| Compound | Space group | Theory | Mean atomic volume [Å³ per atom] |
|---|---|---|---|
| Sc4SnS3 | Pnnm | DFT-r2SCAN | 20 |
| Sc3Hf6Ti3AsTe23 | P3 | DFT-r2SCAN | 31 |
| O7Sn3Zn | P-1, no. 2 | DFT-HSE06 | 12 |
| LaCo5Si3 | Cmcm | DFT-r2SCAN | 14 |